At the r2SCAN on HSE06 geometries level, a vacancy of C next to interstitial H in C [Fd-3m] (charge 0, spin 3/2, about C3v symmetry, nucleus: C with 4 C at 1.53 to 1.55 Å, 2.39 Å from the atom with the most spin, mean of 9 alike) (remark: a state with opposed spins is lower; not HSE06's ground state; in a test radical the isotropic part was over 25% off the all-electron value) shows a ¹³C Fermi contact term a of 13.3 MHz and a dipolar ¹³C hyperfine coupling constant T (A∥ = a_iso + 2T) of 1.99 MHz.

According to transition-state theory on optB88-vdW//r2SCAN+rVV10, iodoethane adsorbed on amorphous SiO2 with 4.1 OH/nm² (surface cell area 1.45 nm²) (remark: not checked against measurements; one patch of a glass that a learned potential made; the slab has a lower form) has an activation energy of non-dissociative desorption at 250 °C (Arrhenius) of 0.82 eV, a log10 of the molecular desorption rate constant in s⁻¹ at 150 °C of 6.5, a log10 of the molecular desorption rate constant in s⁻¹ at 250 °C of 8.4, a log10 of the molecular desorption rate constant in s⁻¹ at 350 °C of 9.6 and a log10 of the molecular desorption rate constant in s⁻¹ at 450 °C of 10.5.

At the HSE06 on r2SCAN geometries level, an O atom (bonded to 2 Ga and 1 Zn; 3.38 Å from the defect) at interstitial H (charge -1; as H on metal; nearest metals In at 1.9 Å, In at 2.1 Å, Ga at 3.1 Å, Ga at 3.1 Å and Zn at 3.4 Å) in low-density a-InGaZnO4 (ρ = 5.24 g/cm³) (remark: such values missed their lab check; a learned potential made the glass; usually not the lowest form at this charge) shows an oxygen-17 quadrupolar coupling C_Q of 6.13 MHz.

At the B3LYP-D4/C-PCM level, the aqueous cleavage of the Si-O bond of Si(OSiH3)2(SiH3)-OSiH3 (a cluster model of silicon's native oxide) by F⁻ (3 further explicit waters, etchant at 1 mol/L, associative path) (remark: this method missed its lab check) shows an increase in Gibbs energy at 25 °C across the pair of points setting the barrier in ωB97M-V of 84.6 kJ/mol.

At the DFT-PBEsol level, Ca-doped antipolar orthorhombic Pbca ZrO2 with 3.12% Ca on the cation sites and 1.56% charge-compensating O vacancies on the O sites (on a (001) polar-phase template at 0% epitaxial strain, in its own energetically favored orientation, one Zr31CaO63 quasirandom configuration) (remark: not checked against measurements) shows an energy difference from the polar Pca2_1 film, E − E_film(Pca2_1) of -8.2 meV per formula unit.

According to DD-PBE0, an O vacancy holding one H in amorphous In-Zn oxide (In:Zn = 2:1) (mean over sites) (remark: a learned potential made the glass; not checked against measurements) has a reaction energy per H for filling the vacancy from H2 gas (negative = favorable), charge state 0 when empty and +1 when filled, Fermi level at the CBM of -0.37 eV and a reaction energy per H for filling the vacancy from H2 gas (negative = favorable), charge state +2 when empty and +1 when filled, Fermi level at the CBM of -0.16 eV.

At the DFT-r2SCAN level, a carbon substitutional on aluminum complexed with the hydrogen interstitial in alpha-aluminium oxide [R-3c, no. 167] (C3 geometry, q = 0) shows a length of the defect's C-H bond of 1.040 angstrom and a total spin moment m_spin of 0 μ_B.

According to RPBE//rev-vdW-DF2, the reaction Rh(CH2CHCH2)(CH2CHCH)* → Rh(CH2CHCH2)* + CH2CHCH* on Rh(111) (remark: this method puts whole depositions too far uphill) has a reaction energy at infinite separation of the adsorbed species of 0.10 eV.

According to transition-state theory on HSE06-D3(BJ)//r2SCAN+rVV10, the reaction SiH2Cl* → SiH* + HCl(g) (elimination from an adsorbed fragment; the group's Cl leaves with one of its own H atoms) at two bonded surface atoms (Si-SiH2Cl and Si-H) on otherwise H-saturated Si(110) (1.25 nm² supercell) (remark: not checked against measurements; the products lie above the transition state) has a base-10 logarithm of the barrier-crossing rate constant in s⁻¹ at 400 °C of -6.6, a base-10 logarithm of the barrier-crossing rate constant in s⁻¹ at 600 °C of -2.0, a base-10 logarithm of the barrier-crossing rate constant in s⁻¹ at 800 °C of 0.9 and a base-10 logarithm of the barrier-crossing rate constant in s⁻¹ at 1000 °C of 2.9.

According to DFT-r2SCAN, Al on Hf's site in a stack of orthorhombic Hf0.5Zr0.5O2 between TiN(111) electrodes (7.7 Å from the electrode's outer plane at interface 2, in the orthorhombic Hf0.5Zr0.5O2, at a site bonded to 7 O, 6.3×10¹³ per cm²) (remark: one site in one model; far spins add noise; not checked against measurements) has a formation energy with EF pinned to the electrode's Fermi level, against fcc Al and hcp Hf of 1.67 eV.

According to ωB97M-V/SMD//B3LYP-D4, the aqueous cleavage of the B-O bond of B(OH)2-OPO(OH)2 (a cluster model of borophosphosilicate glass) by HF with H3O⁺ (3 extra explicit H2O, [preassociated etchant] = 1 M, associative mechanism) (remark: this method missed its lab check; the change with temperature is unreliable) has a largest free energy barrier at 80 °C measured from the reactants or any preceding minimum of 42.7 kJ/mol and a log10 of the per-bond transition state theory rate in s⁻¹ at 80 °C with 1 M preformed etchant complex of 6.6.

At the HSE06 on r2SCAN geometries level, an In atom (bonded to 6 O; 3.36 Å from the defect) at interstitial H (charge +1; as a hydroxyl; nearest metals Ga at 2.4 Å, In at 2.5 Å, Zn at 2.8 Å, Ga at 2.9 Å and In at 3.4 Å) in amorphous oxide with a metal composition of In:Ga:Zn = 2:2:1 (remark: such values missed their lab check, which had only other elements; a learned potential made the glass) shows an indium-115 quadrupolar coupling C_Q of 269 MHz.